| compound | symmetry | case | functional | remark | net magnetic moment μ [μB per atom] |
|---|---|---|---|---|---|
| Co3Pd5 | P4/mmm, No. 123 | - | DFT (LDA) | - | 0.92 |
| C10H14FeN4O12 | P-1, No. 2 | under 8 GPa | mBJ | doubtful: the run may have ended in a false, metastable or unconverged electronic or spin state | 0.05 |
| TaMnAl2 | P4/mmm, No. 123 | cell parameters taken from VMnAl2 | DFT-HSE06 | - | 0.81 |
| VPt2Se3Te3 | P3m1, No. 156 | - | HSE06+D3(BJ) | - | 0.19 |
| Co3Ni2Cu | P3m1, No. 156 | - | MGGAC | - | 1.13 |
| FeZn6 | Fm-3m | - | EV93 | - | 0.17 |
| Pb3RuFe2O9 | P4/mmm, No. 123 | - | DFT-PBEsol | - | 0.48 |
| Mn4Pd5 | I4/mmm, No. 139 | - | HSE03 | not the ground state | 2.08 |